formula & symmetry & case & functional & remark & result \\
\hline
non-crystalline InGaZnO4 formed by cooling at 270 kelvin per picosecond & - & O atom (bonded to 2 In, 1 Ga and 1 Zn; 3.92 Å from the defect) at interstitial H (charge +1; as a hydroxyl; nearest metals Zn at 2.4 Å, Zn at 2.5 Å, Ga at 2.6 Å, In at 2.8 Å and Zn at 2.8 Å) & LAK on r2SCAN geometries & such values missed their lab check; a learned potential made the glass; includes a lasting rearrangement of the glass & quadrupole coupling C_Q of ¹⁷O 2.89 MHz \\
amorphous HfO2 with 6.7 OH per nm² & - & reaction O-H* + Hf(NMe2)4 → O-Hf(NMe2)3* + HNMe2 (Hf(NMe2)4 = tetrakis(dimethylamido)hafnium) at a full inhibitor layer of benzenethiol (bound by PhSH + OH* → C6H5S* + H2O; 4.2 per nm²), less one molecule per cell,, 1.19 nm² cell & HSE06-D3(BJ)//r2SCAN+rVV10 & not checked against measurements; a surface atom is drawn up, over an unknown barrier; from a constrained structure, not a true saddle; one patch of a glass that a learned potential made & transition-state energy (relative to the separated reactants) 0.57 eV; activation barrier (from the adsorbed state) 1.54 eV; shift of the transition-state energy by the inhibitor (inhibited less uninhibited surface, each at its best site) 2.63 eV \\
bare WC(0001), ending in W & - & reaction Hf(NMe2)4 → C8H23HfN4* + H* (by C-H scission; Hf(NMe2)4 = tetrakis(dimethylamido)hafnium), 0.88 nm² cell & r2SCAN+rVV10 & crowded by its periodic images & Bader charge of the reacting W atom at the transition state 0.86 e; Bader charge of the reacting C atom at the transition state 0.17 e; Bader charge of the reacting H atom at the transition state -0.18 e \\
one Zn adatom on free-standing monolayer h-BN with a tetravacancy (one N and its three neighbours removed) whose 6 rim atoms each hold one H & - & at the transition state for passing through & r2SCAN+rVV10 & - & distance from the sheet's mid-plane 0.00 Å; Bader charge of Zn 0.10 e; Hirshfeld moment of Zn 0.00 μB; net spin moment 0 μB; shortest Zn-H distance 2.15 Å; shortest Zn-N distance 2.52 Å \\
reaction AlH2(Me-amd)* → AlH(Me-amd)* + H* on Rh(111) & - & Me-amd: N,N'-dimethylacetamidinate & r2SCAN+rVV10//rev-vdW-DF2 & this method puts whole depositions too far uphill; a bond is so stretched that an adsorbate may be little more than its pieces; the slab's lower magnetic state isn't used & reaction energy (each species adsorbed separately) -0.13 eV \\
AlN(0001), with OH on three in four of the top Al atoms and H2O on the rest & - & surface O atom (bonded to H and Al; accepting an H bond from O, donating an H bond to Cl; 0.1 Å below the adsorbate-free surface's top heavy atom) beside reacted HfCl4 (split into Cl3Hf (on O) and Cl (with no bond to the surface)), coverage 1.00 per nm² & HSE06 ΔSCF on r2SCAN+rVV10 geometries & its lab check passed, but had no case like this; the slab has an unscreened polarization field; the surface is metastable, as it has a lower form; the slab's own field lowers the top's lines by roughly 0.55 eV against the substrate's; other products may be lower & core-level O 1s binding energy (from the vacuum level of the adsorbate-free surface, calibrated to one measured line) 535.83 eV \\
low-density non-crystalline SiO2 & - & one Cl2 molecule, at one cell's bottleneck, in a ring of 9 Si and 9 O atoms, centred 2.3 Å from the nearest atom of the undisturbed glass, closest contact Cl to O 2.68 Å & rev-vdW-DF2 on r2SCAN+rVV10 geometries & not checked against measurements; the glass is a bond-switching model & barrier to permeation (highest point of the easiest path through the glass, relative to the free gas) 0.86 eV; barrier to diffusion (highest point of the easiest path through the glass, relative to the lowest site) 1.28 eV \\
bulk ScF3 & Pm-3m & etch reaction ScF3(s) + 2 HNMe2(g) → ScF(NMe2)2(g) + 2 HF(g) & HSE06-D3(BJ)//r2SCAN+rVV10 & only r2SCAN+rVV10 has a lab check's verdict & overall reaction energy per atom removed 6.19 eV \\
amorphous fluorinated silicon oxide (SiOF) with 7 at.% fluorine (simulation cell Si36F8O68) & - & reaction Si-O + NH3 → Si-NH2 + H-O of one molecule with one Si-O bond, at one 1.62 Å bond picked as typical, with the attacked Si bonded to 4 O, and the leaving O to 2 Si at an angle of 142° to the bond & r2SCAN+rVV10 & barely checked against measurements; the glass is a bond-switching model; probably about 0.2 eV too low, to judge by coupled cluster on molecules & transition-state energy (relative to the free gas and the empty glass) 1.48 eV \\
manganese on the Sc sublattice at the Σ5 (210)[001] symmetric tilt grain boundary in L1₂-ordered Al3Sc & - & 2.68 solute atoms per nm² & r2SCAN + Landauer transport & this method missed its lab check on pure metals' clean boundaries; what a magnetic solute adds depends strongly on the functional; may not be converged & specific resistance of one spin channel alone (spin up) 4.49 fΩ m²; specific resistance of one spin channel alone (spin down) 3.41 fΩ m² \\
gaseous Se(SiH3)Cl & - & name: chloro(silyl)selenium & ωB97M-V without VV10//ωB97X-D3(BJ) & not checked against measurements & mean static electronic polarizability 10.6 Å³ \\
initially bare bixbyite In2O3(111), after replacing 6.8 O per nm² by 2 Br each & - & 1.78 nm² cell & RPBE//r2SCAN+rVV10 & a rebuilt layer, which a real surface needn't reach & shift of the vacuum level from the unmodified surface (against the potential deep in the slab) 1.38 eV \\